Task: estimate the HISS result for substitutional nitrogen on the oxygen site (site 8 of 9) in Y2La4O9 in P1, #1 (1 in 18) (remark: doubtful).
Answer: theoretical widest gap near the Fermi level 3.024 eV

Task: estimate the rev-vdW-DF2 result for substitutional rubidium on the barium site (9-fold site) in Sc4Ba3O9 in R-3m, #166 (16.7% Rb) (remark: doubtful: the moment doesn't fit the electron count, so bands are partly filled on this k-mesh).
Answer: theoretical widest gap near the Fermi level 3.450 eV and theoretical gap between filled and empty levels 0.000 eV